* monoclinic hafnium dioxide [P21/c], Ni substitutional on Hf (Ni_Hf), charge 0, spin 1, about C1 symmetry, nucleus: Ni with 6 O at 1.86 to 2.18 Å, part of the defect and with the most spin: PBEsol on HSE06 geometries (remark: the ground state is unsure; not a gapped ground state in this method) spin density integrated over the atom's Voronoi cell 0.918 electrons
* InGaZnO4 [P2/m], Li on Zn's site next to interstitial H, with its cations ordered, net spin 1 μB at charge +1 and 0 μB at charge 0: HSE06 + one-dimensional multiphonon theory (remark: from an extrapolated curve; such values missed their lab check badly, and real capture can be far faster) direct NMP hole capture cross section, 300 K, charge state 0 3.8e-17 cm², direct NMP hole capture cross section, 150 K, charge state 0 2.8e-18 cm², direct NMP hole capture cross section, 450 K, charge state 0 1.2e-16 cm², Cp (300 K, direct multiphonon capture, defect charge q = 0 before capture) 3.1e-10 cm³/s, apparent activation energy Eσ for hole capture at charge 0, from the cross-section near 300 K 0.09 eV
* otherwise H-covered Si(001)-2×1, reaction Si2H6(g) → Si2H5* + H* (dissociative adsorption; Si2H5 goes to the Ge atom and H to the Si atom) at the two atoms of one dimer (bare Si and bare Ge), 2.36 nm² cell: RPBE//r2SCAN+rVV10 (remark: not checked against measurements) pre-reaction adsorption energy, negative when bound 0.13 eV, energy of reaction, from isolated reactants to product -1.34 eV
* SiH2Cl2 adsorbed at the bare (0001) face of α-Al2O3, coverage 0.73 per nm², intact: rev-vdW-DF2//r2SCAN+rVV10 (remark: not checked against measurements; at best metastable, as a reacted form is lower in r2SCAN+rVV10) ΔE_ads (negative means binding) -0.82 eV
* CCHCO adsorbed on Rh(211): optB88-vdW//rev-vdW-DF2 (remark: the same calculation in rev-vdW-DF2 missed its lab check) ΔEf (vs. CH4(g), H2O(g), H2(g)) 3.19 eV
* In-Ga-Zn oxide (amorphous, 10:1:1 metal atomic ratio), In atom (bonded to 5 O; 3.39 Å from the defect) at interstitial H (charge +1; as a hydroxyl; nearest metals In at 2.5 Å, In at 2.7 Å, Ga at 2.7 Å, In at 2.8 Å and In at 2.9 Å): r2SCAN meta-GGA (remark: not checked against measurements; a learned potential made the glass; includes a lasting rearrangement of the glass; without the cell's charged background, about 0.2 eV higher per unit of positive charge; with the core hole its sign may differ) initial-state contribution to the In 1s binding energy shift from the average over In atoms in the defect-free film 0.46 eV, initial-state chemical shift of the In 1s XPS binding energy from the same atom's defect-free value 0.34 eV
* CH3NH2 adsorbed on Mo(110): detailed balance with unit sticking on r2SCAN+rVV10//rev-vdW-DF2 (remark: the same calculation in rev-vdW-DF2 missed its lab check on binding energies) log10 k_des(200 °C) in s⁻¹ 2.4, log10 k_des(300 °C) in s⁻¹ 4.8, log10 k_des(400 °C) in s⁻¹ 6.4
* Pt (platinum) [Fm-3m], free-standing [110] NW (diameter 0.74 nm), 8 atoms per repeat, 300 K, current along the wire: DFT (PBEsol) (remark: not checked against measurements; functionals differ widely on its moments; another spin state competes) ballistic Landauer conductance 7.51 G₀, ballistic conductance per unit cross-sectional area 1.34 ×10¹⁵ S/m², area-normalized ballistic conductance relative to bulk 0.627, conductivity normalised by its bulk value at the same constant τ 0.424, G↑/(G↑ + G↓) in the ballistic limit (↑ = majority spin) 46 %
* gas-phase dissociation MoPhCl5⁺ (rearranged) → MoCl5⁺ + Ph: ωB97M-V//ωB97X-D3(BJ) (remark: not checked against measurements) reaction energy for dissociation at 0 K 3.85 eV
* B2 RuAl [Pm-3m]: r2SCAN + Boltzmann transport (remark: this method missed its lab check) phonon-limited electron mean free path at 295 K, calculated as ρλ divided by the phonon-limited resistivity 8.34 nm, electronic mean free path at 295 K, weighted by contribution to the current 9.03 nm
* amorphous In-Ga-Zn oxide (In:Ga:Zn = 3:1:1), In atom (bonded to 6 O at 2.10 to 2.36 Å), defect-free, quenched sample 4: LAK on r2SCAN geometries (remark: such values missed their lab check, which had only other elements; a learned potential made the glass) C_Q (e²qQ/h) of ¹¹⁵In -201 MHz
* AgCu4Zr [F-43m], r2SCAN structure: r2SCAN + Boltzmann transport with a constant relaxation time (remark: this method missed its lab check on Hall coefficients for a constant mean free path; the mean Hall coefficient's sign depends on the scattering that is assumed) weak-field ordinary Hall coefficient at 295 K -0.442 ×10⁻¹⁰ m³/C
* Mo(HI)(NH)I2 bound to the (001) face of β-Mo2N terminated by both molybdenum and nitrogen: rev-vdW-DF2 (remark: a bond is so stretched that an adsorbate may be little more than its pieces; the program warned about an electronic state; some starts fell apart, so it may be short-lived) adsorbate Mo–N bond length 2.08 Å, adsorbate N–H bond length 1.02 Å
* amorphous InGaO_x (In/Ga = 1/2), In atom (neighbours O at 2.04, 2.10, 2.17, 2.26, 2.37 and 2.41 Å; nearest metal Ga at 2.96 Å; 5.94 Å from the defect) at an O vacancy holding one H (charge 0; as H on metal; the missing O was bonded to 2 In and 1 Ga; nearest metals Ga at 1.8 Å, In at 2.2 Å, In at 2.3 Å, Ga at 3.0 Å and Ga at 3.4 Å): LAK on r2SCAN geometries (remark: a learned potential made the glass; this form is never the stable one in HSE06) site-projected s spin magnetisation (PAW sphere) 0.002 electrons, p-projected spin density integrated over the atomic PAW sphere 0.001 electrons, l = 2 spin population in the atom's PAW augmentation sphere 0.000 electrons
* [Cu(C6H4NO2)(H2O)4]+ in water, octahedral, doublet, ligand bound by 1 carboxyl O and 1 ring N; ligand, in any protonation state: picolinate: B3LYP-D4/C-PCM with 12 explicit outer waters average Cu–O(carboxyl) bond length 2.002 Å, average Cu–N bond distance to the ligand ring 2.010 Å, Cu–water bond distance (avg.) 2.236 Å, H-bond count with outer waters (solute as donor) 8, nHB accepted from outer-shell waters 4
* Al [Fm-3m], Zn on Al's site: r2SCAN meta-GGA defect relaxation volume (216-site supercell) -1.2 Å3, d_min(defect–Al) 2.82 Å
* gaseous triisopropoxyborane (B(OiPr)3), C atom (bonded to 3 H and C; one of 6 alike), isolated molecule: r2SCAN ΔSCF on r2SCAN+rVV10 geometries C 1s photoelectron peak position on a vacuum-referenced binding-energy scale calibrated with one experimental line 290.30 eV, C 1s core-level shift with respect to C bound to 4 H atoms in gaseous CH4 -0.54 eV, C 1s CLS in the initial-state approximation, relative to C bonded to 4 H in an isolated CH4 molecule 0.15 eV, final-state effect on the C 1s core-electron binding energy shift from C bonded to 4 H in gaseous CH4 -0.69 eV
* H-terminated Si(100)-(2×1), one H per dimer atom, etch step (*Ge)(*Si)(*SiH)SiH + H(g) → (*Ge)(*Si)SiH2 + *SiH• (H• breaking the Si-Si dimer bond; Ge in place of one of the site's Si neighbours), 1.18 nm² cell: r2SCAN+rVV10 zero-point energy correction to the reaction energy, from separated reactants to product 0.17 eV
* single ruthenium adatom on suspended monolayer HfS2 (1T polytype) without defects, where it lands: r2SCAN+rVV10 (remark: this method missed its lab check) out-of-plane distance from the center plane of the sheet 2.09 Å
* aqueous speciation reaction [Sn(OH)4(H2O)2] + HF = [SnF(OH)3(H2O)2] + H2O: r2SCAN-D4/SMD//B3LYP-D4 with 12 explicit outer waters (remark: not checked against measurements, and ωB97M-V/SMD's mean absolute error on binding constants is 1.8 log units) logarithm of the equilibrium constant (log_10 K) at 25 °C 2.6
* O vacancy near the SiO2/Si0.75Ge0.25(110) interface, with Si0.75Ge0.25 strained to Si, 2.6 Å into the amorphous SiO2 from interface 2, at a site bonded to 2 Si: HSE06 hybrid DFT (remark: one site in one model) net spin magnetic moment in charge state +1 1 μ_B, d(Si–Si), shortest across the vacancy in the +1 charge state 3.91 Å, maximum Hirshfeld spin moment on a single atom (Si), charge state +1 0.66 μ_B
* low-cristobalite SiO2(101) with surface Si–CH3 species at an areal density of 4.9 nm⁻², Cl atom (bonded to Al; one of 3 alike) of intact adsorbed AlCl3, coverage 0.61 per nm²: r2SCAN ΔSCF on r2SCAN+rVV10 geometries (remark: not checked against measurements) Cl 2p3/2 binding energy shift relative to Cl bonded to Al in gas-phase AlCl3 -2.47 eV, Cl 2p3/2 XPS shift due to initial-state effects, relative to Al-bound Cl in AlCl3 vapor -1.60 eV, Cl 2p3/2 core-level shift minus its initial-state part, relative to Cl bonded to Al in gas-phase AlCl3 -0.87 eV
* α-AlF3(01-12) with one extra AlF3 formula unit, ligand transfer F* + SiCl(CH3)3 → Cl* + SiF(CH3)3, which hands Cl to the added Al atom (originally bonded to 5 F), 1.92 nm² cell: ωB97M-V//r2SCAN+rVV10 (remark: not checked against measurements) binding energy of the reactant on the surface before reaction (negative if bound) -1.13 eV, reaction energy from the separated reactants to the separated products -0.09 eV, ΔE_rxn (separated reactants → adsorbed products, before desorption) -0.74 eV, desorption energy of the product molecule 0.65 eV
* Ca-doped wurtzite AlN with 18.8% cation substitution and compensating N vacancies on 6.25% of N sites, stress-free, one quasi-random Al39Ca9N45 cell: HSE06 hybrid DFT (remark: the same calculation in r2SCAN+rVV10 missed its lab check) ordinary component of the high-frequency dielectric tensor, E ⊥ c 4.46, electronic dielectric constant along [0001] 4.63